With r2SCAN+U, we obtain for Mn2OF3 (Pnma) an average Bader volume of Mn of 9.2 Å³, an average Bader volume of O of 15.7 Å³ and an average Bader volume of F of 14.8 Å³. Calculations on Li2CaUTe4 (P2/m) with r2SCAN+rVV10 yield an average Bader volume of Li of 4.3 Å³, an average Bader volume of Ca of 14.4 Å³, an average Bader volume of U of 22.8 Å³ and an average Bader volume of Te of 46.7 Å³. Calculations on Fr2CrH4F10 (P21/c) with r2SCAN+U yield an average Bader volume of Fr of 39.4 Å³, an average Bader volume of Cr of 6.3 Å³, an average Bader volume of H of 1.0 Å³ and an average Bader volume of F of 16.6 Å³. With DFT-r2SCAN, we obtain for Mg2NbIr (F-43m) an average Bader volume of Mg of 5.5 Å³, an average Bader volume of Nb of 18.2 Å³ and an average Bader volume of Ir of 36.1 Å³.